Simulation summary

crystal, case, method, remark, result
otherwise clean Si(001)-2×1, "reaction BH2* → BH* + H* (decomposition of an adsorbed fragment; the group's H moves to a surface Si atom that is three or more bonds from its site, and its B atom bonds to a surface Si atom that is two bonds from its site) at the two atoms of one dimer (Si-BH2 and Si-H), 2.36 nm² cell", RPBE//r²SCAN+rVV10, r2SCAN+rVV10 missed its lab check on barriers; a bare dimer is flat rather than buckled in some state; a spin crossing wasn't calculated; a structure isn't fully relaxed; its electronic state is in doubt; the surface rearranged as it relaxed, Ea 1.83 eV; energy barrier of the reverse step 2.09 eV
α-cristobalite SiO2(101) with 4.9 single Si-OH groups per nm², "reaction O-H* + SiMe3(OMe) → O-SiMe3* + MeOH (first ligand exchange), cell cross-section 1.63 nm² parallel to the surface", RPBE//r²SCAN+rVV10, r2SCAN+rVV10 missed its lab check on barriers, energy barrier measured from the adsorbed state 1.57 eV; saddle-point energy relative to the separated reactants 1.54 eV; ΔE‡_rev (adsorbed products) 1.81 eV
H-terminated Si(001)-(2×1) except at the reaction site, "reaction Si2H6(g) → Si2H5* + H* (dissociative adsorption) at the two atoms of one dimer (bare Ge and bare Ge), cell cross-section 2.36 nm² parallel to the surface", RPBE//r²SCAN+rVV10, r2SCAN+rVV10 missed its lab check on barriers, energy barrier measured from the adsorbed state 0.48 eV; saddle-point energy relative to the separated reactants 0.65 eV; energy barrier of the reverse step 1.70 eV; overall kinetic barrier (largest cumulative energy climb between any state and a later one) 0.65 eV
β-Si3N4(0001) with 6.0 NH2 and 6.0 NH per nm², "reaction N-H* + AlMe2(OiPr) → N-AlMe(OiPr)* + CH4 (first ligand exchange), 1.50 nm² cell", ωB97M-V//r²SCAN+rVV10, r2SCAN+rVV10 missed its lab check on barriers, energy barrier measured from the adsorbed state 1.56 eV; saddle-point energy relative to the separated reactants -0.26 eV; ΔE‡_rev (adsorbed products) 1.43 eV
"O-covered TiN(111) (1 ML O in the sites the next N layer would occupy), 1/3 of the O carrying H", "reaction C5H13O3Si* + H* → C5H14O3Si at a full inhibitor layer of trimethoxy(propyl)silane (bound by Si(nPr)(OMe)3 + H* → SiC5H13O2* + CH4O; 1.8 per nm²), cell footprint 1.62 nm²", rev-vdW-DF2//r²SCAN+rVV10, r2SCAN+rVV10 missed its lab check on layers' densities and losses, "Ea 1.73 eV; ΔE_rxn to the adsorbed products 1.66 eV; reaction energy ΔE, products fully separated 3.22 eV; E_des of the gaseous product 1.56 eV"
otherwise H-covered Ge(110), "reaction SiH2Cl2(g) → SiH2Cl* + Cl* (dissociative adsorption) at two bonded surface atoms (bare Ge and bare Ge), 1.36 nm² cell", RPBE//r²SCAN+rVV10, r2SCAN+rVV10 missed its lab check on barriers, energy barrier measured from the adsorbed state 0.61 eV; saddle-point energy relative to the separated reactants 0.84 eV; energy barrier of the reverse step 1.35 eV; overall kinetic barrier (largest cumulative energy climb between any state and a later one) 0.84 eV